Calculated properties

IrRh₂Y in R3̄m, No. 166
functional: DFT-r2SCAN
PDOS(E_F) of yttrium 4d orbitals per eV per atom of Y: 0.33
PDOS(E_F) of rhodium 4d orbitals per eV per atom of Rh: 0.85
PDOS(E_F) of iridium 5d orbitals per eV per atom of Ir: 1.29

Sn₆Co₄Sc in I4̄2m, No. 121
functional: DFT-r2SCAN
PDOS(E_F) of scandium 3d orbitals per eV per atom of Sc: 0.55
PDOS(E_F) of cobalt 3d orbitals per eV per atom of Co: 0.67
PDOS(E_F) of tin 5s orbitals per eV per atom of Sn: 0.023
PDOS(E_F) of tin 5p orbitals per eV per atom of Sn: 0.18

TiPt3 in Pmmn
functional: DFT-r2SCAN
PDOS(E_F) of titanium 3d orbitals per eV per atom of Ti: 0.36
PDOS(E_F) of platinum 5d orbitals per eV per atom of Pt: 0.30

HfLa₃N₄ in Cmmm, No. 65
functional: DFT-r2SCAN
PDOS(E_F) of lanthanum 5d orbitals per eV per atom of La: 0.31
PDOS(E_F) of lanthanum 4f orbitals per eV per atom of La: 0.049
PDOS(E_F) of hafnium 5d orbitals per eV per atom of Hf: 0.17
PDOS(E_F) of nitrogen 2p orbitals per eV per atom of N: 0.064

Gd2CI in P63/mmc
functional: DFT-r2SCAN
PDOS(E_F) of gadolinium 5d orbitals per eV per atom of Gd: 0.46
PDOS(E_F) of gadolinium 4f orbitals per eV per atom of Gd: 0.012
PDOS(E_F) of carbon 2p orbitals per eV per atom of C: 0.026
PDOS(E_F) of iodine 5p orbitals per eV per atom of I: 0.012

UPaK₂Se₄ in P2/m, No. 10
functional: r²SCAN+rVV10
PDOS(E_F) of protactinium 6d orbitals per eV per atom of Pa: 0.29
PDOS(E_F) of protactinium 5f orbitals per eV per atom of Pa: 1.45
PDOS(E_F) of uranium 6d orbitals per eV per atom of U: 0.54
PDOS(E_F) of uranium 5f orbitals per eV per atom of U: 0.24
PDOS(E_F) of selenium 4p orbitals per eV per atom of Se: 0.040

SnBa₃Br₂ in Immm, No. 71
functional: r²SCAN+rVV10
PDOS(E_F) of barium 5d orbitals per eV per atom of Ba: 0.16
PDOS(E_F) of tin 5s orbitals per eV per atom of Sn: 0.001
PDOS(E_F) of tin 5p orbitals per eV per atom of Sn: 0.31
PDOS(E_F) of bromine 4p orbitals per eV per atom of Br: 0.004

Mg₃La₂Sr in P4/mmm, No. 123
functional: DFT-r2SCAN
PDOS(E_F) of strontium 4d orbitals per eV per atom of Sr: 0.97
PDOS(E_F) of lanthanum 5d orbitals per eV per atom of La: 1.24
PDOS(E_F) of lanthanum 4f orbitals per eV per atom of La: 0.13

MnZr₃ in P4/mmm, No. 123
functional: DFT-r2SCAN
PDOS(E_F) of zirconium 4d orbitals per eV per atom of Zr: 0.92
PDOS(E_F) of manganese 3d orbitals per eV per atom of Mn: 0.50

Sn₂GaGe in I4̄2d, No. 122
functional: DFT-r2SCAN
PDOS(E_F) of gallium 4s orbitals per eV per atom of Ga: 0.014
PDOS(E_F) of gallium 4p orbitals per eV per atom of Ga: 0.60
PDOS(E_F) of tin 5s orbitals per eV per atom of Sn: 0.016
PDOS(E_F) of tin 5p orbitals per eV per atom of Sn: 0.51
PDOS(E_F) of germanium 4s orbitals per eV per atom of Ge: 0.015
PDOS(E_F) of germanium 4p orbitals per eV per atom of Ge: 0.34

BiHgSr₂P in P2₁/m, No. 11
functional: r²SCAN+rVV10
PDOS(E_F) of strontium 4d orbitals per eV per atom of Sr: 0.00
PDOS(E_F) of mercury 5d orbitals per eV per atom of Hg: 0.00
PDOS(E_F) of bismuth 6s orbitals per eV per atom of Bi: 0.00
PDOS(E_F) of bismuth 6p orbitals per eV per atom of Bi: 0.004
PDOS(E_F) of phosphorus 3p orbitals per eV per atom of P: 0.002

Ca2Pd6Sb in C2/m
functional: DFT-r2SCAN
PDOS(E_F) of calcium 3d orbitals per eV per atom of Ca: 0.20
PDOS(E_F) of palladium 4d orbitals per eV per atom of Pd: 0.30
PDOS(E_F) of antimony 5s orbitals per eV per atom of Sb: 0.084
PDOS(E_F) of antimony 5p orbitals per eV per atom of Sb: 0.69

CuPt₂Rh in Cmmm, No. 65
functional: DFT-r2SCAN
PDOS(E_F) of rhodium 4d orbitals per eV per atom of Rh: 1.23
PDOS(E_F) of platinum 5d orbitals per eV per atom of Pt: 0.70
PDOS(E_F) of copper 3d orbitals per eV per atom of Cu: 0.32

Ni₄Ti₃Sc in R3̄m, No. 166
functional: DFT-r2SCAN
PDOS(E_F) of scandium 3d orbitals per eV per atom of Sc: 0.58
PDOS(E_F) of titanium 3d orbitals per eV per atom of Ti: 0.89
PDOS(E_F) of nickel 3d orbitals per eV per atom of Ni: 0.38

Au₈Ag₃Sr in R3m, No. 160
functional: DFT-r2SCAN
PDOS(E_F) of strontium 4d orbitals per eV per atom of Sr: 0.27
PDOS(E_F) of silver 4d orbitals per eV per atom of Ag: 0.021
PDOS(E_F) of gold 5d orbitals per eV per atom of Au: 0.062

Pd₃BaO₄ in Pm3̄n, No. 223
functional: DFT-r2SCAN
PDOS(E_F) of barium 5d orbitals per eV per atom of Ba: 0.004
PDOS(E_F) of palladium 4d orbitals per eV per atom of Pd: 0.30
PDOS(E_F) of oxygen 2p orbitals per eV per atom of O: 0.060

Al₃Rh₄Y in R3̄m, No. 166
functional: DFT-r2SCAN
PDOS(E_F) of yttrium 4d orbitals per eV per atom of Y: 0.23
PDOS(E_F) of rhodium 4d orbitals per eV per atom of Rh: 0.24
PDOS(E_F) of aluminum 3p orbitals per eV per atom of Al: 0.18

SnGa₃ in Cmcm, No. 63
functional: DFT-r2SCAN
PDOS(E_F) of gallium 4s orbitals per eV per atom of Ga: 0.10
PDOS(E_F) of gallium 4p orbitals per eV per atom of Ga: 0.30
PDOS(E_F) of tin 5s orbitals per eV per atom of Sn: 0.083
PDOS(E_F) of tin 5p orbitals per eV per atom of Sn: 0.37

La4Ag3Ga2 in P-3m1
functional: DFT-r2SCAN
PDOS(E_F) of lanthanum 5d orbitals per eV per atom of La: 1.35
PDOS(E_F) of lanthanum 4f orbitals per eV per atom of La: 0.15
PDOS(E_F) of silver 4d orbitals per eV per atom of Ag: 0.083
PDOS(E_F) of gallium 4s orbitals per eV per atom of Ga: 0.036
PDOS(E_F) of gallium 4p orbitals per eV per atom of Ga: 0.91

Sn₂Sr₆Si in P6̄2m, No. 189
functional: DFT-r2SCAN
PDOS(E_F) of strontium 4d orbitals per eV per atom of Sr: 0.011
PDOS(E_F) of tin 5s orbitals per eV per atom of Sn: 0.00
PDOS(E_F) of tin 5p orbitals per eV per atom of Sn: 0.027
PDOS(E_F) of silicon 3p orbitals per eV per atom of Si: 0.007

A15 OsNb₃ in Pm3̄n, No. 223
functional: DFT-r2SCAN
PDOS(E_F) of niobium 4d orbitals per eV per atom of Nb: 0.62
PDOS(E_F) of osmium 5d orbitals per eV per atom of Os: 0.38

Ti8Ni3Ag in P4/mmm
functional: DFT-r2SCAN
PDOS(E_F) of titanium 3d orbitals per eV per atom of Ti: 0.59
PDOS(E_F) of nickel 3d orbitals per eV per atom of Ni: 0.41
PDOS(E_F) of silver 4d orbitals per eV per atom of Ag: 0.045

AlZnSrBa in R3m, No. 160
functional: r²SCAN+rVV10
PDOS(E_F) of barium 5d orbitals per eV per atom of Ba: 0.73
PDOS(E_F) of strontium 4d orbitals per eV per atom of Sr: 0.43
PDOS(E_F) of zinc 3d orbitals per eV per atom of Zn: 0.011
PDOS(E_F) of aluminum 3p orbitals per eV per atom of Al: 0.69

LaTlO in P4/nmm, No. 129
functional: DFT-r2SCAN
PDOS(E_F) of thallium 6s orbitals per eV per atom of Tl: 0.047
PDOS(E_F) of thallium 6p orbitals per eV per atom of Tl: 0.75
PDOS(E_F) of lanthanum 5d orbitals per eV per atom of La: 0.26
PDOS(E_F) of lanthanum 4f orbitals per eV per atom of La: 0.068
PDOS(E_F) of oxygen 2p orbitals per eV per atom of O: 0.052

Ni₄MgP₂ in P4₂/mnm, No. 136
functional: DFT-r2SCAN
PDOS(E_F) of nickel 3d orbitals per eV per atom of Ni: 0.52
PDOS(E_F) of phosphorus 3p orbitals per eV per atom of P: 0.37

NbTi₃ in Pmmn, No. 59
functional: DFT-r2SCAN
PDOS(E_F) of titanium 3d orbitals per eV per atom of Ti: 1.09
PDOS(E_F) of niobium 4d orbitals per eV per atom of Nb: 0.83

La₃Sb₂S in Fddd, No. 70
functional: r²SCAN+rVV10
PDOS(E_F) of lanthanum 5d orbitals per eV per atom of La: 0.49
PDOS(E_F) of lanthanum 4f orbitals per eV per atom of La: 0.082
PDOS(E_F) of antimony 5s orbitals per eV per atom of Sb: 0.002
PDOS(E_F) of antimony 5p orbitals per eV per atom of Sb: 0.088
PDOS(E_F) of sulfur 3p orbitals per eV per atom of S: 0.040

AgPd₂Mg₇ in P3m1, No. 156
functional: DFT-r2SCAN
PDOS(E_F) of palladium 4d orbitals per eV per atom of Pd: 0.094
PDOS(E_F) of silver 4d orbitals per eV per atom of Ag: 0.027

ordered Zr₁.₅Ti₀.₅Zn in Cmmm, No. 65
functional: DFT-r2SCAN
PDOS(E_F) of zirconium 4d orbitals per eV per atom of Zr: 1.04
PDOS(E_F) of titanium 3d orbitals per eV per atom of Ti: 0.51
PDOS(E_F) of zinc 3d orbitals per eV per atom of Zn: 0.018

Fe6Rh5Ir in Immm
functional: DFT-r2SCAN
PDOS(E_F) of iron 3d orbitals per eV per atom of Fe: 1.28
PDOS(E_F) of rhodium 4d orbitals per eV per atom of Rh: 0.29
PDOS(E_F) of iridium 5d orbitals per eV per atom of Ir: 0.18

Rb₅Np₂O₁₂ in C2/m, No. 12
functional: DFT-r2SCAN
PDOS(E_F) of neptunium 6d orbitals per eV per atom of Np: 0.006
PDOS(E_F) of neptunium 5f orbitals per eV per atom of Np: 0.31
PDOS(E_F) of oxygen 2p orbitals per eV per atom of O: 0.45

Sn₅Au₇ in P1̄, No. 2
functional: DFT-r2SCAN
PDOS(E_F) of gold 5d orbitals per eV per atom of Au: 0.080
PDOS(E_F) of tin 5s orbitals per eV per atom of Sn: 0.075
PDOS(E_F) of tin 5p orbitals per eV per atom of Sn: 0.48